compound & space group & case & functional & remark & result \\
\hline
ferroelectric o-phase (Pca21) Hf$_{0.5}$Zr$_{0.5}$O$_2$ (001) layer between two grounded W (110) contacts & - & 8 cation planes thick, ordered alloy, bcc W strained to fit the film, single domain, polarization counted from cubic fluorite, with Sn in place of all the outermost cations at its top interface, polarized away from the top interface, planes counted from the interface that the polarization points away from & r2SCAN+rVV10 & not checked against measurements; an interface reacted & out-of-plane polar offset Δz(cation–anion) at cation plane 2 0.25 Å; out-of-plane polar offset Δz(cation–anion) at cation plane 3 0.27 Å; out-of-plane polar offset Δz(cation–anion) at cation plane 4 0.27 Å; out-of-plane polar offset Δz(cation–anion) at cation plane 5 0.28 Å; out-of-plane polar offset Δz(cation–anion) at cation plane 6 0.28 Å; out-of-plane polar offset Δz(cation–anion) at cation plane 7 0.28 Å \\
amorphous In-Ga oxide (In:Ga = 1:5) & - & O atom (bonded to 1 In and 2 Ga; 1.70 Å from the defect) at interstitial H (charge -1; as a hydroxyl; nearest metals Ga at 2.4 Å, In at 2.6 Å, Ga at 2.6 Å, Ga at 2.9 Å and In at 3.2 Å) & HSE06 on r2SCAN geometries & such values missed their lab check; a learned potential made the glass; metals trap two of the electrons, and in HSE06 such forms are almost never as stable as charge +1; includes a lasting rearrangement of the glass & oxygen-17 quadrupolar coupling C_Q 4.64 MHz \\
Al(Me-amd)(CH$_3$)* on Al-terminated Ni$_2$Al$_3$(10-11) & - & Me-amd: N,N'-dimethylacetamidinate & rev-vdW-DF2 & - & C–C bond distance in the adsorbate 1.52 Å \\
amorphous In2O3 & - & O atom (of a hydroxyl; neighbours In at 2.35 Å (which has 7 O), In at 2.43 Å (5 O), In at 2.46 Å (5 O); H at 0.969 Å; 0.97 Å from the defect) at interstitial H (charge -1; as a hydroxyl; nearest metals In at 2.6 Å, In at 2.7 Å, In at 2.8 Å, In at 2.8 Å and In at 2.9 Å) & r²SCAN & not checked against measurements; a learned potential made the glass; metals trap two of the electrons, and in HSE06 such forms are almost never as stable as charge +1; includes a lasting rearrangement of the glass; without the cell's charged background, about 0.2 eV higher per unit of positive charge; with the core hole its sign may differ & initial-state chemical shift of the O 1s binding energy from its mean in the defect-free film 0.40 eV; initial-state O 1s core-level shift (CLS) from the same atom's binding energy in the pristine structure 0.63 eV \\
hydroxylated (001) face of monoclinic-phase ZrO$_2$ bearing 7.5 bridging OH groups per square nanometer & - & surface Zr atom (bonded to 6 O, and to Cl of the adsorbate; 1.1 Å below the adsorbate-free surface's top heavy atom) beside reacted SiMe3Cl (split into C3H9Si (on O) and Cl (on Zr)), at a coverage of 0.93/nm² & r2SCAN+rVV10 & other products may be lower & minimum Zr–O bond length 2.01 Å; longest Zr–O bond 2.29 Å; Zr–Cl(ads) bond length 2.58 Å \\
InP (F-43m) with C on 1.56% of the In sites (3.1×10²⁰ cm⁻³) & - & periodic array of neutral dopants, at the undoped r2SCAN+rVV10 lattice, site symmetry 3m, no spin-orbit coupling & LAK on r2SCAN geometries & not checked against measurements; another form is close in energy, and other methods may prefer it & calculated average energy of the spin-majority C p gap state, referenced to the valence-band maximum 0.37 eV; calculated onset of the majority-spin C p-derived gap state above the VBM 0.33 eV; calculated upper edge of the majority-spin carbon p level in the band gap above the valence-band maximum 0.38 eV; majority-spin C p gap-state occupancy 100 %; percentage of the majority-spin C p in-gap level residing on the C atom 28 % \\
gaseous Ir(Me-amd)2 & - & name: bis(N,N'-dimethylacetamidinato)iridium & binary-encounter-Bethe (BEB) theory on G0W0 levels//ωB97X-D3(BJ) & not checked against measurements & total electron impact ionisation cross-section at 50 eV 41.8 Å²; total electron impact ionisation cross-section at 70 eV 43.4 Å²; total electron impact ionisation cross-section at 100 eV 41.8 Å²; total electron impact ionisation cross-section at 200 eV 32.9 Å²; total electron impact ionisation cross-section at 500 eV 19.2 Å²; total electron impact ionisation cross-section at 1000 eV 11.6 Å² \\
gas-phase reaction Mo(N(CH3)2)4 + C6H5OH → Mo(OC6H5)(N(CH3)2)3 + HN(CH3)2 & - & second reactant: a molecular model of a phenolic hydroxyl; surface modeled: an oxidised carbon mask, or a resist & ωB97X-D3(BJ) & - & molar reaction entropy Δ$_r$S at T = 298 K and p = 1 bar 6.8 J/(mol K); ΣZPE(products) − ΣZPE(reactants) 2.8 kJ/mol \\
ZnF$_2$(110) surface & - & reaction Zn(acnac)2* → Zn vacancy + Zn(acnac)2(g) (acnac = 4-iminopent-2-en-2-olate) at a top Zn atom (originally bonded to 5 F), 1.65 nm² surface cell & rev-vdW-DF2//r2SCAN+rVV10 & not checked against measurements; a state may be metastable & desorption energy of the volatile etch product 2.27 eV \\
β-silicon carbide & - & substitutional Co impurity at the Si site (Co$_{\mathrm{Si}}$), total magnetic moment 1 μB for q = 0 and 2 μB for q = -1, metastable configuration at q = -1 & DD-r2SCAN & such values missed their lab check & E$_{em}$^vert (e⁻ capture, initial q = 0) 0.73 eV; vertical excitation energy from the defect level to the CBM, initial charge state -1 1.40 eV; photon energy of vertical emission on hole capture at charge -1, if radiative 1.20 eV; vertical absorption energy for exciting a valence band electron to the defect at charge 0 1.87 eV \\
titanium trialuminide (TiAl$_3$) & I4/mmm & vacancy-assisted Os migration, starting from Os_Al + V_Al, lowest-energy pair with Os moved to the Ti site & r²SCAN & - & q$_{Bader}$(Os) at the transition state -2.74 e; magnetic moment of Os at the transition state 0 μ_B; relaxation volume at the saddle point -8.3 Å3; shortest Os-Ti interatomic distance at the saddle point 2.56 Å; shortest Os-Al interatomic distance at the saddle point 2.58 Å \\
amorphous Ga-Zn mixed oxide with a molar Ga-to-Zn ratio of 5:1 & - & O atom (bonded to 3 Ga at 1.87 to 1.93 Å), sample 3, generated by quenching, no defect introduced & r2SCAN with semicore states & such values missed their lab check; a learned potential made the glass & oxygen-17 quadrupolar coupling C_Q 5.61 MHz \\